First-principles data

- the reaction Hf(NH2)F* → HfF* + NH2* on Hf/N-terminated HfN(100): harmonic transition-state theory on RPBE//rev-vdW-DF2 200 °C forward rate constant, log10(k/s⁻¹) -3.5, 300 °C forward rate constant, log10(k/s⁻¹) -0.7, 400 °C forward rate constant, log10(k/s⁻¹) 1.3, log10(k_rev/s⁻¹) at 300 °C, per site at unit coverages 8.6
- SiCH3* → CH3* + Si* on η2-CuAl(001) (Al/Cu-terminated, axis convention b < c < a): harmonic transition-state theory on optB88-vdW//rev-vdW-DF2 (remark: the same calculation in rev-vdW-DF2 missed its lab check on barriers) 200 °C forward rate constant, log10(k/s⁻¹) 3.5, 300 °C forward rate constant, log10(k/s⁻¹) 5.1, 400 °C forward rate constant, log10(k/s⁻¹) 6.2, log10(k_rev/s⁻¹) at 300 °C, per site at unit coverages 3.0
- the reaction SiF2CH3* → SiFCH3* + F* on Si-terminated tetragonal WSi2(112): harmonic transition-state theory on r²SCAN+rVV10//rev-vdW-DF2 (remark: the same calculation in rev-vdW-DF2 missed its lab check on barriers; the surface itself rearranges; the barrier may be far too high, as the top wasn't joined to the reactant; no saddle, as the path falls straight to the products) 300 °C forward rate constant, log10(k/s⁻¹) 9.3
- decomposition of CH2CHCH2* to CH2CHCH* + H* over Al/Rh-terminated RhAl(110) in the presence of coadsorbed Al(CH3) (4.0 nm⁻²), 1.01 nm² of surface per periodic cell: harmonic transition-state theory on optB88-vdW//rev-vdW-DF2 (remark: the same calculation in rev-vdW-DF2 missed its lab check on clean surfaces' barriers) 200 °C forward rate constant, log10(k/s⁻¹) 1.8, 300 °C forward rate constant, log10(k/s⁻¹) 3.7, 400 °C forward rate constant, log10(k/s⁻¹) 5.1, log10(k_rev/s⁻¹) at 300 °C, per site at unit coverages 8.0
- CH3CH2C* dissociating to CH3CHC* + H* on Al/Cu-terminated θ-CuAl2(101): harmonic transition-state theory on RPBE//rev-vdW-DF2 200 °C forward rate constant, log10(k/s⁻¹) 1.8, 300 °C forward rate constant, log10(k/s⁻¹) 3.7, 400 °C forward rate constant, log10(k/s⁻¹) 5.1, log10(k_rev/s⁻¹) at 300 °C, per site at unit coverages 3.3
- the reaction Ni(tmeda)Cl2* + Al(CH3)3* → Ni(tmeda)Cl* + Al(CH3)3Cl* on Ni(111), tmeda: tetramethylethylenediamine: harmonic transition-state theory on rev-vdW-DF2 (remark: this method missed its lab check on barriers; the path may rise further; only an estimate, as no saddle converged) log10 of the forward rate coefficient in s⁻¹ per surface site at 200 °C, for unit coverages of the reactants 13.0, log10 of the forward rate coefficient in s⁻¹ per surface site at 300 °C, for unit coverages of the reactants 13.1, log10 of the forward rate coefficient in s⁻¹ per surface site at 400 °C, for unit coverages of the reactants 13.1
- the reaction Ni(CH2CHCH2)2* → Ni(CH2CHCH2)(CH2CHCH)* + H* on Si-terminated NiSi2(111) precovered with 15.6 Si per nm², 1.15 nm² cell: harmonic transition-state theory on rev-vdW-DF2 (remark: this method missed its lab check on clean surfaces' barriers; the surface itself rearranges; the layer rearranges into a higher form than its reference, and a lower one may exist; may be too fast, as any rise to the separated fragments isn't counted) 200 °C forward rate constant, log10(k/s⁻¹) 1.7, 300 °C forward rate constant, log10(k/s⁻¹) 3.7, 400 °C forward rate constant, log10(k/s⁻¹) 5.1, log10 γ at 300 °C, γ = reaction probability per gas-surface collision 0.0
- the reaction Ir(acac)(CO)2* → Ir(CH3C(O)CC(CH3)O)(CO)2* + H* on Ir(211) precovered with 4.4 Al per nm², 1.82 nm² cell, acac: acetylacetonate: harmonic transition-state theory on r²SCAN+rVV10//rev-vdW-DF2 (remark: the same calculation in rev-vdW-DF2 missed its lab check on clean surfaces' barriers; an adsorbed state may be short-lived; only an estimate, as no saddle converged; may be too fast, as any rise to the separated fragments isn't counted) 200 °C forward rate constant, log10(k/s⁻¹) 11.4, 300 °C forward rate constant, log10(k/s⁻¹) 11.1, 400 °C forward rate constant, log10(k/s⁻¹) 11.0